{"formula": "nickel digermanide", "sg": "I4/mcm", "xc": "r²SCAN+rVV10", "density of states within about 0.2 eV of the Fermi energy [states/eV per atom]": 0.431}
{"formula": "scandium bismuth oxide (ScBiO4)", "sg": "C2/c", "xc": "r2SCAN meta-GGA", "remark": "without LO-TO splitting", "top zone-centre optical mode [1/cm]": 646}
{"formula": "silver copper gallium oxide (AgCuGa2O4)", "sg": "P-6m2", "case": "at 3 GPa", "xc": "RS-DDH", "theoretical direct gap Eg,dir [eV]": 3.364}
{"formula": "tantalum niobium selenide (TaNb3Se2)", "sg": "P4mm", "case": "+3% biaxial strain in the (001) plane", "xc": "rVV10", "remark": "without LO-TO splitting", "top zone-centre optical mode [1/cm]": 245}
{"formula": "lithium tin iodide (LiSn2I5)", "sg": "C2", "case": "+2% uniaxial strain along [100]", "xc": "r2SCAN meta-GGA", "elastic strain energy [meV per atom]": 0.784, "longitudinal stress in uniaxial tension (+) or compression (−) [GPa]": 0.304}
{"formula": "Sn3Ge2", "sg": "Imm2", "case": "at 0.5 GPa", "xc": "r2SCAN meta-GGA", "length of lattice vector a [Å]": 4.383, "unit cell dimension b [Å]": 4.383, "c lattice constant [Å]": 31.06, "density [g cm⁻³]": 5.581, "average nearest-neighbor distance [Å]": 2.652, "shortest Sn–X distance (X in the first shell) [Å]": 2.658}
{"formula": "Ge3Si5", "sg": "R3m", "case": "-0.8% uniaxial strain along [0001]", "xc": "optPBE-vdW", "theoretical direct gap Eg,dir [eV]": 0.668}
{"formula": "ZnCdAt4", "sg": "P2221", "case": "2 + 2 superlattice", "xc": "r2SCAN meta-GGA", "directionally averaged hole effective mass (harmonic mean) [m_0]": 0.551}
{"formula": "As4 Be2 Si1 Sn1", "sg": "I-4", "case": "-1.6% biaxial strain in the (110) plane", "xc": "HSE06 hybrid DFT", "remark": "without LO-TO splitting", "top zone-centre optical mode [1/cm]": 585}
{"formula": "YHf2B6", "sg": "P6/mmm", "xc": "HSE06 hybrid DFT", "theoretical Eg [eV]": 0.0}
{"formula": "MoTi4C5", "sg": "I4/m", "xc": "DFT (PBEsol)", "density of states within about 0.2 eV of the Fermi energy [states/eV per atom]": 0.293, "Voigt–Reuss–Hill shear modulus [GPa]": 212.9, "aggregate Young's modulus Y (VRH) [GPa]": 513.5, "elastic constant C11 [GPa]": 600.4, "elastic constant C12 [GPa]": 145.8, "elastic constant C13 [GPa]": 121.4}
{"formula": "Ge5 Si1", "sg": "I-4m2", "case": "+1.6% biaxial strain in the (001) plane, other dimensions held", "xc": "SOGGA", "elastic strain energy [meV per atom]": 5.559, "average of the two in-plane principal stresses (tension taken as positive) [GPa]": 2.621}